DFT results

Crystal; Case; Method; Remark; Result
(2×1) reconstruction of clean Si(001); "reaction In(CH3)3(g) → In(CH3)2* + CH3* (dissociative adsorption; the two halves go to the two atoms of one dimer) at whichever two nearby dimer atoms give the lowest path (bare Si and bare Si), computational cell spanning 2.36 nm^2"; r2SCAN+rVV10; its k-points omit Γ, so the gap may be too wide; "vacuum-aligned highest occupied eigenvalue of the initial slab -5.35 eV; slab LUMO energy relative to vacuum before the reaction step -4.77 eV"
amorphous SiO2 with 2.1 OSiMe3 and 2.1 OH per nm²; etch step (*O)3Si(OH) + HF(g) → (*O)2SiF(OH) + *OH (HF breaking the Si-O back bond), at the Si that starts bonded to O at 1.60, O at 1.61, O at 1.62 and O at 1.65 Å, whose 1.60 Å bond breaks, 1.45 nm² cell; r2SCAN+rVV10; "one patch of a glass that a learned potential made; one site of one small amorphous model"; "pre-reaction highest occupied energy level of the slab with respect to vacuum -7.00 eV; lowest unoccupied level of the slab relative to the vacuum level before reaction -1.40 eV; Δμz per cell (TS − initial surface, z pointing out of the surface) 0.00 e Å; transition-state Hirshfeld charge of the reacting silicon atom 0.55 e"
amorphous Si₃N₄, surface groups: 4.3 NH₂/nm² + 4.3 NH/nm²; inhibitor layer of trichloro(propyl)silane (bound by Si(nPr)Cl3 + H* → SiC3H7Cl2* + HCl), surface cell area 1.16 nm², 0.9 molecules nm⁻²; r2SCAN+rVV10; "one patch of a glass that a learned potential made; sensitive to the site; the slab has a lower form"; "energy of the highest occupied electronic state of the slab with respect to the vacuum level -4.95 eV; slab CBM vs. vacuum -1.03 eV"